HfO2/SiO2/strained-Si0.75Ge0.25(001) stack (Si in-plane lattice parameter), Si atom (bonded to 3 Si at 2.31 to 2.33 Å and 1 Ge at 2.37 Å; 4.0 Å from the defect's centre; 6.0 Å into the Si0.75Ge0.25 from the Si0.75Ge0.25/SiO2 interface at the channel's upper face) at C on Si's site with added H (charge 0; spin moment 1 μB; 3.1 Å into the Si0.75Ge0.25 from the Si0.75Ge0.25/SiO2 interface at the channel's upper face) in a stack / PBEsol ΔSCF on HSE06 geometries (remark: atoms' shifts narrowly missed their lab check; one small model of the interface; the alloy is an ordered stand-in; the mean of any spin-split line; the frozen core made Si's shifts 12% too large in test molecules) / core-level Si 2p binding-energy shift (relative to the same atom without the defect) -0.11 eV
single Sc atom on freestanding GaS monolayer with one S vacancy in the top S layer / HSE06+rVV10 on r²SCAN+rVV10 geometries (remark: the same calculation in r2SCAN+rVV10 missed its lab check; a lower state that displaces an atom of the sheet isn't counted) / binding energy (at its deepest site, against the free atom, positive if bound) 3.48 eV / energy relative to an adatom on the pristine sheet (at its deepest site) -2.66 eV
aq. Br2 oxidation of Ga(OH)2(H2O)-SbH2 (Ga-Sb bond, GaSb cluster model), 3 additional explicit water molecules, 1 M etchant, stepwise oxidation / ωB97M-V/SMD//B3LYP-D4 (remark: this method missed its lab check; no saddle was found, so a constrained structure stands in for it; includes the metal's uptake of water; the metal may hold too few waters) / electronic energy of the second transition state relative to the separated reactants (Sb-Br forms) -245.9 kJ/mol
initially adsorbate-free TiN(100) slab with H added at an areal density of 2.8 nm⁻², recoil ejection of TiH from the surface, T = 0 K, supercell area 0.71 nm², outward normal recoil of the whole TiH species, with its Ti atom 1.74 Å deeper than the topmost atom and 5 Ti–N bonds to the surface / RPBE on r²SCAN geometries (remark: not checked against measurements) / frozen-atom removal energy (to take neutral TiH far away with every atom frozen) 7.80 eV
an O vacancy with added F near the interface of amorphous Al2O3 on amorphous SiO2, 1.2 Å into the amorphous Al2O3 from interface 2 / HISS (remark: one site in one model; shallow levels aren't counted) / stable charge across the gap of amorphous Al2O3 1 e
3C-SiC (F-43m), Co on Si's site, 3C polytype, charge 0, spin 1/2, about Cs symmetry, nucleus: Si with 4 C at 1.87 to 1.89 Å, 3.13 Å from the atom with the most spin, mean of 2 alike / r²SCAN on HSE06 geometries / net spin on the atom (in its Voronoi cell) 0.014 electrons
(10-10) surface of AlN with one NH2 bonded to each outermost aluminum atom and one H to each outermost nitrogen atom, etch step *Al + *NH2 + HF(g) + NH3(g) → *Al-F + NH3(g) + NH3(g) (HF turning NH2 into NH3, with NH3 as the proton's relay), periodic slab with a lateral area of 0.93 nm² / r²SCAN+rVV10 (remark: not checked against measurements; a barrierless path may exist; a higher saddle may lie on the way; the saddle covers only a later part of the step) / activation barrier (from the start of the path) 0.34 eV / transition-state energy (relative to the separated reactants) -1.11 eV
interstitial H near the interface of Al2O3 on Ge(001), 3.9 Å into the Ge from interface 1, the upper (001) face of Ge against Al2O3, bonded to 2 Ge at charge +1, bonded to 1 Ge at charge -1, Fermi level at the VBM of Ge, against H2 molecules / r2SCAN meta-GGA (remark: one site in one model; not checked against measurements) / formation energy (charge +1) 1.30 eV / formation energy (charge 0) 1.46 eV / formation energy (charge -1) 1.58 eV
solid Ba(C17H29)2(thf) (C17H29 has SMILES CC(C)(C)c1cc(C(C)(C)C)[c-](C(C)(C)C)c1), P21/c molecular crystal with 4 formula units in the primitive unit cell / r²SCAN+rVV10//rev-vdW-DF2 (remark: the same calculation in rev-vdW-DF2 missed its lab check on differences between like compounds) / static sublimation energy (no vibrations) 182.5 kJ/mol / sublimation enthalpy at 298 K (estimated as the static energy minus 2RT) 177.5 kJ/mol
bond scission in SiHI3* yielding SiI3* + H* on hexagonal MoSi2(10-11) terminated by Si atoms / harmonic transition-state theory on r²SCAN+rVV10//rev-vdW-DF2 (remark: the same calculation in rev-vdW-DF2 missed its lab check on barriers; the saddle is mainly another motion than the bond's breaking; further bonds break past the saddle) / log10 of the forward rate constant in s⁻¹ (200 °C) 11.4 / log10 of the forward rate constant in s⁻¹ (300 °C) 11.7 / log10 of the forward rate constant in s⁻¹ (400 °C) 11.9 / log10 of the reaction probability per collision from the gas (300 °C) -0.3
a Ge dangling bond (backed by three Ge) near the interface of GeO2 on Ge(001), 0.9 Å into the Ge from interface 1, total charge 0, reaction: Ge• + HCl → Ge-Cl + H / r²SCAN+rVV10 (remark: one path at one site in one model; an end point may not be fully relaxed; may include a change elsewhere in the stack; not checked against measurements) / energy of the initial state relative to the neutral dangling bond alone and HCl in the gas 0.08 eV / energy of the transition state relative to the neutral dangling bond alone and HCl in the gas 1.56 eV / energy of the final state relative to the neutral dangling bond alone and HCl in the gas 1.29 eV / reaction energy from separated reactants to separated products 1.46 eV
amorphous ternary oxide containing indium and gallium in a mole ratio of 1 to 5, H atom (neighbours Ga at 1.58 Å (which has 4 O); nearest O at 2.45 and 2.55 Å) at an O vacancy with one H 2.2 Å away (charge -1; as H on metal; the missing O was bonded to 3 Ga; the metals nearest to the vacant site are Ga at 1.5 Å, Ga at 1.6 Å, Ga at 2.2 Å, In at 3.2 Å and Ga at 3.4 Å) / LAK on r²SCAN geometries (remark: such values missed their lab check, which had only other elements; a learned potential made the glass; metals trap two of the electrons, and in HSE06 such forms are almost never as stable as charge +1) / quadrupole coupling C_Q of ²H 0.069 MHz / field-gradient asymmetry η 0.12
amorphous indium gallium zinc oxide with an atomic ratio of In:Ga:Zn = 10:1:1, O atom (bonded to 4 In; 2.93 Å from the defect) at an O vacancy holding one H (charge +1; as H on metal; the missing O was bonded to 2 In and 1 Ga; nearest metals In at 1.8 Å, In at 2.2 Å, Ga at 2.8 Å, In at 3.2 Å and In at 3.6 Å) / HSE06 on r²SCAN geometries (remark: such values missed their lab check; a learned potential made the glass) / quadrupole coupling C_Q of ¹⁷O -1.89 MHz
gas-phase reaction between GaF3 and GeH2 yielding the insertion product Ga(GeH2F)F2 / collision theory for hard spheres 5 Å across (remark: not checked against measurements; no saddle was found, and the real rate may be far lower; may be far slower at low pressure) / log10 of an upper bound on the rate constant in cm³ molecule⁻¹ s⁻¹ (100 °C, high-pressure limit) -9.5 / log10 of an upper bound on the rate constant in cm³ molecule⁻¹ s⁻¹ (200 °C, high-pressure limit) -9.4 / log10 of an upper bound on the rate constant in cm³ molecule⁻¹ s⁻¹ (300 °C, high-pressure limit) -9.4 / log10 of an upper bound on the rate constant in cm³ molecule⁻¹ s⁻¹ (400 °C, high-pressure limit) -9.4
ZrO2:(Sr,Ta) in the polar Pca2₁ phase, on 6.25% and 12.5% of cation sites respectively, cell and ions relaxed to zero stress, single Zr26Ta4Sr2O64 SQS cell, single-domain state, 1 along the long axis, 3 along P measured from the fluorite phase / r²SCAN+rVV10 (remark: not checked against measurements) / elastic constant C44 78 GPa / elastic constant C55 72 GPa / elastic constant C66 105 GPa
clean monoclinic HfO2(001), ordered monolayer of the sulfonic acid C6H6O3S (R-SO3H → RSO3* + H*, R = phenyl, H* on a surface anion), molecular coverage 3.79 nm⁻², 2 per periodic cell / rev-vdW-DF2 (remark: this kind of calculation missed its lab check; such tilts were far too large) / mean tilt of the tails from the surface normal 41 degrees
the reaction O2* → 2 O* on Rh(211) precovered with 1.7 (EtCp) per nm², 1.78 nm² cell / harmonic transition-state theory on optB88-vdW//rev-vdW-DF2 (remark: the same calculation in rev-vdW-DF2 missed its lab check on clean surfaces' barriers) / log10 of the backward rate constant in s⁻¹ (300 °C, per site at unit coverages) -11.5
α-cristobalite SiO2(101) surface with 4.9 single silanol groups/nm², reaction O-H* + Ge(OMe)4 → O-Ge(OMe)3* + MeOH (first ligand exchange), periodic cell with a 1.63 nm² cross section / rev-vdW-DF2//r²SCAN+rVV10 (remark: r2SCAN+rVV10 missed its lab check on barriers) / activation barrier (from the adsorbed state) 0.79 eV / transition-state energy (relative to the separated reactants) -0.27 eV / reverse barrier (from the adsorbed products) 0.95 eV
Co diffusion along the Σ17 (410)[001] symmetric tilt grain boundary in fcc Cu / DFT (PBEsol) (remark: the same calculation in r2SCAN missed its lab check) / migration barrier of the pair of substitutional Co and a vacancy on Cu sites (along [001]) 0.84 eV / migration barrier of the pair of substitutional Co and a vacancy on Cu sites (along [1-40]) 0.93 eV / migration barrier of the Co interstitial or interstitialcy (along [001]) 0.31 eV
amorphous ternary oxide containing indium and zinc in a mole ratio of 5 to 1, O atom (neighbours In at 2.07 Å (which has 5 O), In at 2.14 Å (5 O), In at 2.17 Å (6 O), In at 2.64 Å (6 O); 2.57 Å from the defect) at an O vacancy with one H 2.8 Å away (charge -1; as H on metal; the missing O was bonded to 3 In; the metals nearest to the vacant site are In at 1.5 Å, In at 1.9 Å, In at 2.3 Å, In at 2.8 Å and In at 3.4 Å) / LAK on r²SCAN geometries (remark: such values missed their lab check; a learned potential made the glass; metals trap two of the electrons, and in HSE06 such forms are almost never as stable as charge +1) / quadrupole coupling C_Q of ¹⁷O 4.16 MHz / field-gradient asymmetry η 0.86
Ge4Se3S (P-1), Bi on S's site, an ordered alloy / DD-RSH-CAM (remark: may be too deep; spin-orbit coupling matters here, and is left out; a less sure level; this method missed its lab check) / transition level above valence band (+1/0) 0.23 eV / transition level below conduction band (+1/0) 1.18 eV
reaction Ni(iPr-amd)2* + H* → Ni(iPr-amd)* + HiPr-amd* on Al-terminated NiAl(100), HiPr-amd: N,N'-diisopropylacetamidine, iPr-amd: N,N'-diisopropylacetamidinate / RPBE//rev-vdW-DF2 (remark: an adsorbed state has a lower form, perhaps behind a barrier; the path may rise further; a lower minimum lies just before the saddle; only an estimate, as no saddle converged) / activation barrier from the separately adsorbed reactants 1.19 eV
InSb (F-43m) with Sn on 6.25% of the In sites (9.0×10²⁰ cm⁻³), periodic array of neutral dopants, at the undoped r2SCAN+rVV10 lattice, no spin-orbit coupling / TASK on r²SCAN geometries (remark: the same calculation in HSE06 missed its lab check) / rise of the absorption edge (undoped host with as many electrons in rigid bands) 1.219 eV / optical effective mass (undoped host with as many electrons in rigid bands) 0.215 m_e / unscreened plasma energy (undoped host with as many electrons in rigid bands) 2.40 eV
V_N + 2H defect close to the Si2N2O/Si(001) interface, z = 0.2 Å into Si, with z = 0 at interface 1 / HSE06 hybrid DFT (remark: one site in one model) / net spin moment (charge state -1) 0.00 μB